First-principles data

Within GGA-PBE, TiCrSb₂ [P3̄m1] (remark: doubtful) is found to have a density of states within about 0.2 eV of the Fermi energy of 0.475 states/eV per atom, an average band velocity magnitude at EF of 2.440 10⁵ m/s, a spin polarization near the Fermi level of -12.38 % and a highest spin moment of any atom of 2.928 μB.
Within vdW-DF-cx, a (100) slab of barium monosilicide (about 7 Å thick, with strontium in place of the outermost barium) is found to have a density of states within about 0.2 eV of the Fermi energy of 0.692 states/eV per atom.
Within BLYP, a PdNi₅Al₆(001) slab [C2/m] (12.3 Å thick layer) is found to have a density of states within about 0.2 eV of the Fermi energy of 0.454 states/eV per atom.
a VMn(110) slab [Pm3̄m] (15.9 Å thick layer) was studied in DFT-LDA (remark: doubtful), where its density of states within about 0.2 eV of the Fermi energy equals 0.697 states/eV per atom.